Simulation summary

## CaW₂B₆ (Immm), aluminum atom occupying a boron lattice site (AlB) (8-fold site), 1/18 substitution
HSE06 hybrid DFT results
density of states N(E) averaged over approximately E_F ± 0.4 eV: 0.241 states/eV per atom

## AuCu₄Sn (F4̄3m), silicon atom occupying a tin lattice site (SiSn), 1/4 substitution
r2SCAN meta-GGA results
density of states N(E) averaged over approximately E_F ± 0.4 eV: 0.330 states/eV per atom

## Ti5B2Se (I4/mcm), neutral H interstitial, 32-atom cell
TASK results
density of states N(E) averaged over approximately E_F ± 0.4 eV: 0.877 states/eV per atom

## CsNa3La2Ru2O12 (P-4m2)
r2SCAN meta-GGA results
density of states N(E) averaged over approximately E_F ± 0.4 eV: 0.472 states/eV per atom

## Pd3In (Pm-3m), Pb substituting for Pd, 1 in 24
DFT (PBEsol) results
density of states N(E) averaged over approximately E_F ± 0.4 eV: 0.547 states/eV per atom

## Be4HfZr (C2/m)
optB86b-vdW results
density of states N(E) averaged over approximately E_F ± 0.4 eV: 0.640 states/eV per atom

## Ta₄InC₃ (P6₃/mmc), germanium atom occupying a carbon lattice site (GeC) (site 1 of 2), 16.7% Ge-doped
DFT (PBEsol) results
density of states N(E) averaged over approximately E_F ± 0.4 eV: 0.407 states/eV per atom

## Ti₃Pt₅ (P4/mmm)
DFT (PBEsol) results
density of states N(E) averaged over approximately E_F ± 0.4 eV: 0.576 states/eV per atom

## Y₄AuGaO (P2₁/m), neutral yttrium vacancy defect (VY) (next to 1 Au and 1 O), 28-atom supercell
r2SCAN+SOC results
density of states N(E) averaged over approximately E_F ± 0.4 eV: 0.508 states/eV per atom

## Zr₂TaNbN₄ (P3m1), neutral niobium vacancy defect (VNb), 32-atom supercell
r2SCAN meta-GGA results
density of states N(E) averaged over approximately E_F ± 0.4 eV: 0.320 states/eV per atom

## Ru₅AuGa₆ (Immm), neutral ruthenium vacancy defect (VRu) (site 1 of 3), 24-atom supercell
SG4 results
density of states N(E) averaged over approximately E_F ± 0.4 eV: 0.477 states/eV per atom

## Hf₂V₂C₃N (C2/m)
HISS+SOC results
density of states N(E) averaged over approximately E_F ± 0.4 eV: 0.235 states/eV per atom

## YAlGe (I4/mmm)
optB88-vdW results
density of states N(E) averaged over approximately E_F ± 0.4 eV: 0.426 states/eV per atom

## Mg6Ir2Ag (P-3m1)
HSE06 hybrid DFT results
density of states N(E) averaged over approximately E_F ± 0.4 eV: 0.332 states/eV per atom

## IrNiGe₂Si₂ (R3̄m)
DFT (PBEsol) results
density of states N(E) averaged over approximately E_F ± 0.4 eV: 0.322 states/eV per atom

## Ti5Rh4Pd (P4/mmm), Mg substituting for Ti (site 1 of 3), 1 in 20
DFT (PBEsol) results
density of states N(E) averaged over approximately E_F ± 0.4 eV: 1.111 states/eV per atom